First-principles data

With r2SCAN meta-GGA, we obtain for alpha-LaS$_{2}$ (300 K) a phonon frequency below which 50% of the heat is carried of 55 cm^-1 and a phonon frequency below which 90% of the heat is carried of 134 cm^-1.

Calculations on RhFeSr$_{2}$O$_{6}$ [R-3] (300 K) with r²SCAN+U yield a median heat-carrier MFP of 2.6 nm, a median heat-carrier speed of 2.4 km/s and a median relaxation time of heat-carrying phonons of 1.1 ps.

Calculations on Ba3Te2O9 [P63/mmc] (at 600 K) with r2SCAN meta-GGA yield a median heat-carrier MFP of 4.2 nm, a median heat-carrier speed of 2.2 km/s and a median relaxation time of heat-carrying phonons of 2.2 ps.

With r²SCAN + spin-orbit coupling, we obtain for RuAsTe [P2$_{1}$/c] (remark: The undoped crystal's own electrons and holes change the coefficient by 10 μV/K or more up to 10¹⁹ per cm³ at 900 K, and the second set's often at heavier doping and lower temperature too. Those values hang on the gap, and on giving electrons and holes the same relaxation time. r2SCAN usually makes a gap too narrow. HSE06 gives these bands a gap of 1.60 eV) an intrinsic carrier density at 600 K of 6.6e+15 cm⁻³ and an intrinsic carrier density at 900 K of 5.4e+17 cm⁻³.